First-principles data

| compound | symmetry | system | method | vacuum work function [eV] | experiment |
|---|---|---|---|---|---|
| orthorhombic SnSbO$_{4}$ (110) | Cmmm | - | r2SCAN+rVV10 | 4.74 | - |
| tetragonal Ti$_{4}$TaC$_{5}$ (001) | I4/m | - | r2SCAN | 4.08 | - |
| rhombohedral tantalum hemicarbide (Ta$_{2}$C) | R$\bar{3}$m | (0001) slab | r2SCAN | 5.03 | - |
| hexagonal K$_{2}$Br (10$\bar{1}$5) | P6$_{3}$/mmc | - | r2SCAN | 2.16 | - |
| monoclinic TaW$_{4}$Pt$_{7}$ (10$\bar{1}$) | C2 | - | r2SCAN | 5.14 | - |
| cubic MgIr$_{2}$Al (331) | Fm$\bar{3}$m | - | r2SCAN | 4.42 | - |
| trigonal LaZr$_{2}$CN$_{2}$ (01$\bar{1}$2) | P$\bar{3}$m1 | - | r2SCAN | 2.24 | - |
| tetragonal diplatinum silicide (Pt$_{2}$Si) | I4/mmm | (001) slab | r2SCAN | 5.07 | Pt2Si (I4/mmm): work function 5.6 eV (approximate mid-value of reported values) |
| hexagonal Re$_{3}$B$_{4}$ (10$\bar{1}$3) | P6$_{3}$/mmc | - | r2SCAN | 5.28 | - |
| orthorhombic scandium digermanide (ScGe$_{2}$) | Cmcm | (151) slab | LDA | 3.86 | - |
| tetragonal HfPt$_{5}$Si (001) | P4/mmm | - | r2SCAN | 5.24 | - |
| orthorhombic Ta$_{2}$BC (010) | Cmcm | - | PBEsol | 4.52 | - |
| BaCaSn2 | Pmn21 | (010) surface | r2SCAN | 1.60 | - |
| orthorhombic ZrMnFe (103) | Imma | - | r2SCAN | 3.75 | - |
| tetragonal ThCu$_{2}$Ge$_{2}$ (103) | I4/mmm | - | r2SCAN | 3.80 | - |
| tetragonal La$_{3}$Al (101) | I4/mmm | - | PBEsol | 2.68 | - |
| LiBi3O8 | Immm | (211) surface | r2SCAN+rVV10 | 5.57 | - |
| Cu3Au-type Pt$_{3}$In (111) | - | - | r2SCAN | 4.90 | - |
| orthorhombic CuIr2B | Cmcm, No. 63 | (1 3 0) surface | r2SCAN | 5.23 | - |
| hexagonal W$_{8}$C$_{7}$ (11$\bar{2}$0) | P$\bar{6}$m2 | - | r2SCAN | 5.08 | - |
| Ta4GeC3 | P63/mmc | (10-10) surface | PBEsol | 3.78 | - |
| orthorhombic Y$_{3}$Ru$_{2}$In (100) | Cmcm | - | r2SCAN+rVV10 | 3.56 | - |
| B2 TiFe (110) | - | no spin | r2SCAN | 4.53 | - |
| orthorhombic ZnMn3B4 | Pmmm, No. 47 | (1 1 1) surface | r2SCAN | 4.79 | - |